DFT results

[DFT-r2SCAN] grain boundary diffusion of Ag along the Σ5 (310)[001] symmetric tilt grain boundary in fcc Rh (remark: this method missed its lab check; may depend on the cell's width): total activation energy for diffusion along [001] = 2.08 eV, total activation energy for diffusion along [1-30] = 2.20 eV, activation energy in the easiest direction minus the bulk value = -1.37 eV, Qgb − Qv + E_seg (minimum over directions, E_seg < 0 for segregation) = -2.12 eV
[DFT-r2SCAN] boundary diffusion of Al in hcp Ru along the (11-24)[1-100] symmetric tilt boundary (remark: this method missed its lab check): total activation energy for diffusion along [1-100] = 2.79 eV, total activation energy for diffusion along [22-4-3] = 2.42 eV, activation energy in the easiest direction minus the bulk value = -2.33 eV, Qgb − Qv + E_seg (minimum over directions, E_seg < 0 for segregation) = -2.84 eV